Simulation summary

InAl2GaP2Bi2 (space group Amm2) | optB86b-vdW (remark: doubtful: it includes the strain energy of another functional's geometry) | formation enthalpy: -0.09 eV atom⁻¹
SrLuZn2Ga2 (space group P-3m1) | r2SCAN | formation enthalpy: -0.54 eV atom⁻¹